Computed values

Formula  Symmetry  Case  Functional  Remark  Filled surface states above valence top [eV]  Tensile surface stress averaged over directions [N/m]
Mo2O8PrTl (112)  P4/nnc  top layer O, then O  DFT-r2SCAN  4f levels left out  0.16  0.7